We ran r²SCAN on W$_{3}$TaS$_{5}$Se$_{3}$ (space group #156) (remark: doubtful: it includes the strain energy of another functional's geometry) and found that its formation energy is -0.84 eV/atom.

When ZrCd$_{3}$ (space group #221) is calculated with PET-OMat-S (machine-learned potential), the formation energy is -0.10 eV/atom.